- wurtzite gallium nitride (P63mc, hexagonal), As substitutional on N next to a Sc substitutional on Ga, charge +2, spin 1, about Cs symmetry, nucleus: Ga with 3 N at 1.89 to 1.91 Å and 1 As at 2.41 Å, 2.41 Å from the atom with the most spin, mean of 2 alike: HSE06 (remark: the isotropic part lacks core polarization) principal ⁶⁹Ga hyperfine value (smallest in size) -51.2 MHz, principal ⁶⁹Ga hyperfine value (middle in size) -95.0 MHz, principal ⁶⁹Ga hyperfine value (largest in size) -95.8 MHz
- beta-gallium oxide, Mo substitutional on Ga, charge 0, spin 3/2, on the Ga site with 6 O at a mean 2.00 Å, about Cs symmetry, nucleus: Ga with 4 O at 1.83 to 1.87 Å, 3.43 Å from the atom with the most spin, mean of 2 alike: HSE06 (remark: the isotropic part lacks core polarization) principal ⁶⁹Ga hyperfine value (smallest in size) 12.6 MHz, principal ⁶⁹Ga hyperfine value (middle in size) 12.8 MHz, principal ⁶⁹Ga hyperfine value (largest in size) 14.8 MHz
- zinc-blende gallium phosphide (F-43m, cubic), N substitutional on P next to a P vacancy, charge 0, spin 1/2, about C1 symmetry, nucleus: Ga with 1 N at 2.03 Å and 3 P at 2.38 to 2.40 Å, 3.39 Å from the atom with the most spin: HSE06 (remark: this charge is never the stable one; the isotropic part lacks core polarization) principal ⁶⁹Ga hyperfine value (smallest in size) 84.5 MHz, principal ⁶⁹Ga hyperfine value (middle in size) 85.7 MHz, principal ⁶⁹Ga hyperfine value (largest in size) 99.3 MHz